Within PBEsol, neutral V_{Ti} in a sheet of Hf2TiSe6 (supercell of 36 atoms) is found to have a work function of 5.96 eV.

The (10-10) surface plane of BaCrS3 (P63/mmc) (film thickness 11.4 Å) was studied in PBEsol, where its work function equals 4.09 eV.